Simulation summary

Task: estimate the r2SCAN shifted to the HSE06 gap result for Cr<sub>2</sub>Ra<sub>3</sub>H<sub>12</sub> (#164).
Answer: direct absorption onset at α = 1 μm⁻¹ 4.61 eV, computed offset of the absorption onset above the band gap 0.15 eV, direct absorption onset at α = 10 μm⁻¹ 5.26 eV, absorption coefficient at 589 nm from direct transitions 0.00 per μm and ideal PCE at 0.5 μm absorber thickness (direct transitions only) 0.0 %

Q: What does r2SCAN+U shifted to the HSE06 gap give for CoNdB<sub>5</sub>O<sub>10</sub> (#14) (remark: 4f levels left out)?
A: The direct absorption onset at α = 1 μm⁻¹ is 5.55 eV, the computed offset of the absorption onset above the band gap is 0.49 eV, the direct absorption onset at α = 10 μm⁻¹ is 7.74 eV, the absorption coefficient at 589 nm from direct transitions is 0.00 per μm and the ideal PCE at 0.5 μm absorber thickness (direct transitions only) is 0.0 %.

Q: What does r2SCAN+rVV10 shifted to the HSE06 gap give for ThPbLi<sub>2</sub>Cl<sub>8</sub> (#2)?
A: The direct absorption onset at α = 1 μm⁻¹ is 5.12 eV, the computed offset of the absorption onset above the band gap is 0.12 eV, the direct absorption onset at α = 10 μm⁻¹ is 5.43 eV, the absorption coefficient at 589 nm from direct transitions is 0.00 per μm and the ideal PCE at 0.5 μm absorber thickness (direct transitions only) is 0.0 %.

Task: estimate the r2SCAN shifted to the HSE06 gap result for V<sub>2</sub>ThCaO<sub>8</sub> (#119).
Answer: direct absorption onset at α = 1 μm⁻¹ 4.77 eV, computed offset of the absorption onset above the band gap 0.21 eV, direct absorption onset at α = 10 μm⁻¹ 5.16 eV, absorption coefficient at 589 nm from direct transitions 0.00 per μm and ideal PCE at 0.5 μm absorber thickness (direct transitions only) 0.0 %

Task: estimate the r2SCAN+rVV10 shifted to the HSE06 gap result for C<sub>10</sub>H<sub>8</sub>Cl<sub>2</sub>N<sub>8</sub>Zn (#9).
Answer: direct absorption onset at α = 1 μm⁻¹ 4.58 eV, computed offset of the absorption onset above the band gap 0.09 eV, direct absorption onset at α = 10 μm⁻¹ 4.62 eV, absorption coefficient at 589 nm from direct transitions 0.00 per μm and ideal PCE at 0.5 μm absorber thickness (direct transitions only) 0.0 %

Q: What does r2SCAN shifted to the HSE06 gap give for Na3TaF8 (C2/c)?
A: The direct absorption onset at α = 1 μm⁻¹ is 7.58 eV, the computed offset of the absorption onset above the band gap is 0.33 eV, the direct absorption onset at α = 10 μm⁻¹ is 8.35 eV, the absorption coefficient at 589 nm from direct transitions is 0.00 per μm and the ideal PCE at 0.5 μm absorber thickness (direct transitions only) is 0.0 %.

Q: What does r2SCAN+U shifted to the HSE06 gap give for VTl<sub>2</sub>F<sub>6</sub> (#12)?
A: The direct absorption onset at α = 1 μm⁻¹ is 3.24 eV, the computed offset of the absorption onset above the band gap is 0.19 eV, the direct absorption onset at α = 10 μm⁻¹ is 4.77 eV, the absorption coefficient at 589 nm from direct transitions is 0.00 per μm and the ideal PCE at 0.5 μm absorber thickness (direct transitions only) is 0.9 %.

Task: estimate the r2SCAN+U shifted to the HSE06 gap result for SrMn(PO4)2 (C2/m).
Answer: direct absorption onset at α = 1 μm⁻¹ 3.48 eV, computed offset of the absorption onset above the band gap 0.17 eV, direct absorption onset at α = 10 μm⁻¹ 3.74 eV, absorption coefficient at 589 nm from direct transitions 0.00 per μm and ideal PCE at 0.5 μm absorber thickness (direct transitions only) 1.4 %

Q: What does r2SCAN+rVV10 shifted to the HSE06 gap give for ordered TlGa<sub>0.5</sub>Al<sub>0.5</sub>S<sub>2</sub> (#82)?
A: The direct absorption onset at α = 1 μm⁻¹ is 3.23 eV, the computed offset of the absorption onset above the band gap is 0.38 eV, the direct absorption onset at α = 10 μm⁻¹ is 3.65 eV, the absorption coefficient at 589 nm from direct transitions is 0.00 per μm and the ideal PCE at 0.5 μm absorber thickness (direct transitions only) is 2.2 %.

Task: estimate the r2SCAN+U+rVV10 shifted to the HSE06 gap result for hexagonal RbMnCl3 (P63/mmc).
Answer: direct absorption onset at α = 1 μm⁻¹ 5.53 eV, computed offset of the absorption onset above the band gap 0.02 eV, direct absorption onset at α = 10 μm⁻¹ 5.68 eV, absorption coefficient at 589 nm from direct transitions 0.00 per μm and ideal PCE at 0.5 μm absorber thickness (direct transitions only) 0.0 %

Q: What does r2SCAN+rVV10 shifted to the HSE06 gap give for Rb<sub>6</sub>HCl<sub>5</sub> (#12)?
A: The direct absorption onset at α = 1 μm⁻¹ is 4.89 eV, the computed offset of the absorption onset above the band gap is 0.15 eV, the direct absorption onset at α = 10 μm⁻¹ is 5.21 eV, the absorption coefficient at 589 nm from direct transitions is 0.00 per μm and the ideal PCE at 0.5 μm absorber thickness (direct transitions only) is 0.0 %.

Task: estimate the r2SCAN+rVV10 shifted to the HSE06 gap result for C<sub>12</sub>H<sub>11</sub>CuIN<sub>3</sub>O (#2).
Answer: direct absorption onset at α = 1 μm⁻¹ 2.87 eV, computed offset of the absorption onset above the band gap 0.04 eV, direct absorption onset at α = 10 μm⁻¹ 3.34 eV, absorption coefficient at 589 nm from direct transitions 0.00 per μm and ideal PCE at 0.5 μm absorber thickness (direct transitions only) 6.1 %

Task: estimate the r2SCAN shifted to the HSE06 gap result for W<sub>3</sub>ZrK<sub>2</sub>O<sub>12</sub> (#166).
Answer: direct absorption onset at α = 1 μm⁻¹ 4.20 eV, computed offset of the absorption onset above the band gap 0.17 eV, direct absorption onset at α = 10 μm⁻¹ 4.65 eV, absorption coefficient at 589 nm from direct transitions 0.00 per μm and ideal PCE at 0.5 μm absorber thickness (direct transitions only) 0.0 %

Task: estimate the r2SCAN+rVV10 shifted to the HSE06 gap result for C<sub>7</sub>H<sub>6</sub>ClN<sub>3</sub> (#14).
Answer: direct absorption onset at α = 1 μm⁻¹ 4.26 eV, computed offset of the absorption onset above the band gap 0.42 eV, direct absorption onset at α = 10 μm⁻¹ 4.34 eV, absorption coefficient at 589 nm from direct transitions 0.00 per μm and ideal PCE at 0.5 μm absorber thickness (direct transitions only) 0.0 %

Task: estimate the r2SCAN+rVV10 shifted to the HSE06 gap result for C<sub>8</sub>H<sub>6</sub>N<sub>6</sub>O<sub>5</sub> (#2).
Answer: direct absorption onset at α = 1 μm⁻¹ 3.88 eV, computed offset of the absorption onset above the band gap 0.06 eV, direct absorption onset at α = 10 μm⁻¹ 3.97 eV, absorption coefficient at 589 nm from direct transitions 0.00 per μm and ideal PCE at 0.5 μm absorber thickness (direct transitions only) 0.1 %

Task: estimate the r2SCAN shifted to the HSE06 gap result for Pa<sub>2</sub>CeO<sub>7</sub> (#166).
Answer: direct absorption onset at α = 1 μm⁻¹ 3.03 eV, computed offset of the absorption onset above the band gap 0.09 eV, direct absorption onset at α = 10 μm⁻¹ 3.58 eV, absorption coefficient at 589 nm from direct transitions 0.00 per μm and ideal PCE at 0.5 μm absorber thickness (direct transitions only) 4.0 %